DFT results

According to PET-MAD-S 1.6 (machine-learned potential), In4GaN5 (Immm) has an energy of formation of 0.04 eV/atom.
According to WC, CsBi2F7 (Cmmm) has a mean electron mass of 0.56 m_e.
At the PBEsol level, Mg2CdZnO4 (P-4m2) shows a shear modulus (Hill average) of 34.17 GPa, a Young's modulus (Hill average) of 93.69 GPa, an elastic constant C11 of 187.8 GPa, an elastic constant C12 of 67.49 GPa and an elastic constant C13 of 110.5 GPa.
At the HISS level, Al2S2ClBr (Cm) (+2.4% biaxial strain in the (010) plane, other dimensions held) shows a calculated smallest direct gap of 5.020 eV.
According to RPA@PBEsol, VCuAu2 (I-4m2) (remark: not the ground state; doubtful: it includes the strain energy of another functional's geometry) has an energy of formation of 0.02 eV/atom.
At the PBEsol level, Hf2Zr2O (P-3m1) shows a lowest optical phonon at the zone centre (negative if imaginary) of 25.68 cm⁻¹.
At the HSEsol level, Ag2In2SeTe3 (C2) shows a hole mass (harmonic mean over directions) of 0.188 m_e, a shear modulus (Hill average) of 15.81 GPa, a Young's modulus (Hill average) of 42.72 GPa, a Poisson's ratio (Hill average) of 0.351, a longitudinal speed of sound in a polycrystal of 3.384 km/s and a transverse speed of sound in a polycrystal of 1.622 km/s.
At the PET-MAD-S 1.6 (machine-learned potential) level, PbCdSn2TeSe3 (Pmmm) shows a highest zone-centre vibration of the computed cell of 137.7 cm⁻¹ and an energy of mixing from PbCdSn2Se4 and PbCdSn2Te4 in the Pmmm structure of 13.21 meV/atom.
According to HSE06, SrCa2LaNi (P4/mmm) (-0.75% biaxial strain in the (100) plane) has a density of states within about 0.2 eV of the Fermi level of 0.545 states/eV per atom, an energy relative to the unstrained cell of 0.874 meV/atom and a mean in-plane stress, positive in tension of -0.513 GPa.
At the HSE06 level, SnO2 (P21) shows a calculated band gap of 3.77 eV. Experimentally, SnO2 (tetragonal) has a band gap of 3.6 eV (bulk value).
According to PBEsol, ZnGaAlSe3Te (P1) has a transverse speed of sound in a polycrystal of 2.192 km/s and an elastic Debye temperature of 247.3 K.
According to r2SCAN, Sr2MnSnO6 (I4/m) (on the lattice of Sr2TiSnO6) (remark: without LO-TO splitting) has a top optical phonon of 732 cm-1.
According to r2SCAN, BaY2O3 (C2/m) has a density of states within about 0.4 eV of the Fermi level of 0.354 states/eV per atom, a shear modulus (Hill average) of 71.74 GPa, a Young's modulus (Hill average) of 172.4 GPa, a highest zone-centre vibration of the computed cell of 378.0 cm⁻¹, a Poisson's ratio (Hill average) of 0.202 and a longitudinal speed of sound in a polycrystal of 5.514 km/s.
According to r2SCAN, InGa5AlAs7 (R3m) has a calculated smallest direct gap of 0.707 eV.
At the PBEsol level, Al3BN4 (P-43m) (-0.5% biaxial strain in the (110) plane) shows a static permittivity of 9.8.
At the MACE-MPA-0 (machine-learned potential) level, Pd3InCu2 (P-3m1) (remark: without LO-TO splitting) shows a top optical phonon of 221 cm-1.
According to r2SCAN, Tl2LiYI6 (Fm-3m) (remark: without LO-TO splitting) has a top optical phonon of 210 cm-1.
At the r2SCAN+D3(BJ)-ATM level, CaAlSiO4F (C2/c) shows a static permittivity of 9.0.
According to r2SCAN+rVV10, Cu2NiSiS3Te (Cm) has a net moment of 0.25 μB/atom.
According to PET-MAD-S 1.6 (machine-learned potential), Si4GeSn3 (Cmm2) (+1.5% biaxial strain in the (001) plane) has a volume of 26.0 Å³/atom.
At the HSE06 level, Ti2B (R-3m) shows a calculated band gap of 0.00 eV.
According to LDA, HfSi2C3 (Imm2) (remark: doubtful: it includes the strain energy of another functional's geometry) has an energy of formation of -0.07 eV/atom.
According to AM05, Cs2SnH6 (Fm-3m) (remark: doubtful: it includes the strain energy of another functional's geometry) has an energy of formation of -0.15 eV/atom.
At the HISS level, YSc3In2N6 (P2/m) shows a calculated band gap of 2.51 eV.